DFT results

At the r²SCAN+rVV10 level, a shorted capacitor of polar (Pca21) Hf0.5Zr0.5O2 (001) between Ti-ended TiN(111) electrodes (8 cation planes thick, ordered alloy, rock-salt TiN strained to fit the film, abrupt single-domain model, polarization counted from cubic fluorite, with Ti in place of all the outermost cations at its top interface, at the bottom electrode) (remark: this method missed its lab check; sensitive to spin; includes any change in the interface's bonding) shows an effective screening length λ of 0.045 Å.